{"formula": "rock salt CsF(110) slab", "sg": "Fm-3m, cubic", "case": "6.3 Å slab", "xc": "HSE06@PBE", "electron affinity [eV]": 0.80}
{"formula": "InAlPSb(11-20) slab", "sg": "R3m, rhombohedral", "case": "4.2 Å slab", "xc": "r2SCAN", "electron affinity [eV]": 3.59}
{"formula": "MgCdS2(11-20) slab", "sg": "P3m1, trigonal", "case": "8.1 Å slab", "xc": "r2SCAN+rVV10", "electron affinity [eV]": 3.63}
{"formula": "Ga2AlP3(11-20) slab", "sg": "P3m1, trigonal", "case": "7.7 Å slab", "xc": "MS2", "electron affinity [eV]": 4.25}
{"formula": "diamond cubic Si(111) slab", "sg": "Fd-3m, cubic", "case": "9.5 Å thick hydrogen-passivated film", "xc": "PBEsol", "electron affinity [eV]": 3.79}
{"formula": "MgZnNF(11-20) slab", "sg": "P-6m2, hexagonal", "case": "7.0 Å slab", "xc": "HSEsol", "electron affinity [eV]": 2.90}
{"formula": "CuPt-type InAlP2(11-20) slab", "case": "4.0 Å slab", "xc": "PBE", "electron affinity [eV]": 3.69}
{"formula": "2H-SnS2", "sg": "P-3m1", "case": "sheet, 2 layers", "xc": "PBE+D3(BJ)", "electron affinity [eV]": 5.26, "expt.": "SnS2 (P-3m1): electron affinity = 4.24 eV"}